Computed values

Formula & Space group & Functional & Result \\
\hline
N$_2$Np$_2$Se & #164 & DFT (r2SCAN) & elongation of the Wulff shape 1.17; flatness of the Wulff construction 1; surface energy weighted by Wulff facet area fractions 0.89 J/m²; formation energy E$_f$ of 5 nm NPs -1.648 eV/atom; equilibrium morphology sphericity 0.86 \\
Al$_{10}$C$_{10}$Ho$_3$Rb & #164 & DFT (r2SCAN) & elongation of the Wulff shape 1; formation energy E$_f$ of 5 nm NPs -0.242 eV/atom \\
Cu$_2$GdLiP$_2$ & #164 & DFT (r2SCAN) & elongation of the Wulff shape 1; flatness of the Wulff construction 1.69; largest {hkl} Wulff area fraction 44 %; surface energy weighted by Wulff facet area fractions 0.84 J/m²; formation energy E$_f$ of 5 nm NPs -0.783 eV/atom; relative area of the {0001} form in the equilibrium morphology 23 % \\
ClEuH & #129 & DFT (r2SCAN) & elongation of the Wulff shape 1; flatness of the Wulff construction 2.4; largest {hkl} Wulff area fraction 47 %; surface energy weighted by Wulff facet area fractions 0.39 J/m²; formation energy E$_f$ of 5 nm NPs -1.710 eV/atom; equilibrium morphology sphericity 0.82 \\
O$_5$P$_2$Pr$_4$Zn$_2$ & #166 & DFT (r2SCAN) & elongation of the Wulff shape 1 \\
CEu$_2$F$_2$N$_2$ & #164 & DFT (r2SCAN) & elongation of the Wulff shape 1.07; flatness of the Wulff construction 1; largest {hkl} Wulff area fraction 82 %; surface energy weighted by Wulff facet area fractions 0.43 J/m²; formation energy E$_f$ of 5 nm NPs -2.222 eV/atom; equilibrium morphology sphericity 0.84 \\
Gd$_2$Sb & #139 & r²SCAN+rVV10 & elongation of the Wulff shape 1.09; flatness of the Wulff construction 1; surface energy weighted by Wulff facet area fractions 1.00 J/m²; formation energy E$_f$ of 5 nm NPs -0.791 eV/atom; equilibrium morphology sphericity 0.94; relative area of the {001} form in the equilibrium morphology 14 % \\
GdNbB4 & P6/mmm & DFT (r2SCAN) & elongation of the Wulff shape 1; flatness of the Wulff construction 1.17; surface energy weighted by Wulff facet area fractions 2.41 J/m²; formation energy E$_f$ of 5 nm NPs -0.540 eV/atom \\